Computed values

r2SCAN predicts that LaNi₄In (Cmmm) has a reflectivity for light of wavelength 450 nm of 52 %, a reflectivity for light of wavelength 550 nm of 60 %, a reflectivity for light of wavelength 633 nm of 64 % and a reflectivity for light of wavelength 650 nm of 64 %. r²SCAN+rVV10 predicts that Ba₂Eu₂Sb₂O (I4/mmm) has a reflectivity for light of wavelength 450 nm of 35 %, a reflectivity for light of wavelength 550 nm of 32 %, a reflectivity for light of wavelength 633 nm of 28 % and a reflectivity for light of wavelength 650 nm of 27 %.